TaNbSi₂Sb₂ (space group No. 99) by r2SCAN meta-GGA => Wulff-averaged surface energy 1.32 J m-2, fraction of the Wulff shape covered by the predominant {hkl} family 36 %, equilibrium morphology flatness 1.74, elongation ratio of the Wulff shape 1, Wulff shape sphericity Ψ 0.89, formation energy of a 5 nm nanoparticle -0.189 eV atom⁻¹
Ho₃Cu₃AlSi₂(21-31) slab (space group No. 189) by r2SCAN meta-GGA => surface energy σ 1.46 J m-2